DFT results

| Compound | Case | Functional | Remark | Result |
|---|---|---|---|---|
| the reaction BH3* → BH2* + H* on Mo(110) precovered with 10.7 O per nm² | 1.12 nm² cell | optB88-vdW//rev-vdW-DF2 | the same calculation in rev-vdW-DF2 missed its lab check on clean surfaces' barriers; the layer rearranges into a higher form than its reference, and a lower one may exist; the layer rearranges into a lower form than its reference; the layer has a lower arrangement that the search missed; the barrier may be far too high, as the path may not begin at the reactant's lowest pose; the barrier may be too low, as DFT didn't follow the whole path | activation barrier for the back reaction starting from separately adsorbed products 1.04 eV |
| the reaction H2* → 2 H* on Ru(0001) precovered with 3.9 C2H5 per nm² | 1.02 nm² cell | r²SCAN+rVV10//rev-vdW-DF2 | the same calculation in rev-vdW-DF2 missed its lab check on clean surfaces' barriers | activation barrier for the back reaction starting from separately adsorbed products 0.75 eV; Ea,app (from the gas-phase reactant) -0.41 eV; transition-state destabilisation relative to the clean surface, both energies referenced to the gas (positive = less stable) 0.26 eV |
| reaction SiH4* + Cl* → SiH3* + HCl* on Si-terminated C54-TiSi2(111) precovered with 10.3 Cl per nm² | cell cross-section 1.36 nm^2 | r²SCAN+rVV10//rev-vdW-DF2 | the same calculation in rev-vdW-DF2 missed its lab check on clean surfaces' barriers; the surface itself rearranges; the layer rearranges into a lower form than its reference; an adsorbed state may be short-lived; the layer has a lower arrangement that the search missed; the layer rearranges into a higher form than its reference, and a lower one may exist; may include a further rebuilding of the surface; a lower path may have been missed; only an estimate, as no saddle converged | activation barrier for the back reaction starting from separately adsorbed products 1.54 eV |
| HCl* → Cl* + H* on CO-precovered Ir(111) (5.8 CO/nm²) | cell cross-section 1.03 nm^2 | RPBE//rev-vdW-DF2 | - | activation barrier for the back reaction starting from separately adsorbed products 0.83 eV |